| Compound | Space group | Case | Functional | Result |
|---|---|---|---|---|
| AlB2-type tantalum diboride | #191 | (101̄1) surface plane, 8.3-Å-thick slab | HISS | DOS within ~0.2 eV of E_F 0.157 states/eV per atom |
| YNi₂Ga | #166 | - | AM05 | DOS within ~0.2 eV of E_F 0.617 states/eV per atom; Fermi-surface average of v_F 4.768 10⁵ m/s |